Crystal, Symmetry, Case, Functional, Average outward displacement of the defect's nearest neighbors [Å], Displacement d_max of the most displaced host atom [Å]
Pt2GeSi, Pm, "neutral germanium on the silicon site (site 4 of 4), 32-atom cell", r2SCAN, 0.050, 0.093